First-principles data

* Ir<sub>3</sub>CoSi<sub>4</sub> [Pm, #6]: PBE (remark: doubtful: it includes the strain energy of another functional's geometry) IrSi–CoSi mixing energy (Pnma endmembers as reference) 7.348 meV per atom